First-principles data

rhombohedral Mg2Cu3Zn (R-3m) by PBE -> lowest zone-centre optic mode frequency (negative when imaginary) 88.97 cm-1
MgCd4Se2Te3 (I-4m2), +0.75% uniaxial strain along [110] by mBJ -> computed band gap 1.92 eV